Computed values

* monoclinic Sc₂IrNi₂Pt in C2/c: DFT-PBEsol DOS within ~0.4 eV of E_F 0.862 states/eV per atom, G_Hill 79.39 GPa, VRH-averaged elastic modulus E 209.1 GPa, highest Γ-point phonon frequency of the simulation cell 333.1 cm^-1, energy per atom referenced to the C2/m atomic arrangement 13.13 meV per atom, Voigt-Reuss-Hill Poisson ratio ν_VRH 0.317
* orthorhombic Hf₃NiC in Cmcm: BEEF-vdW DOS within ~0.2 eV of E_F 0.682 states/eV per atom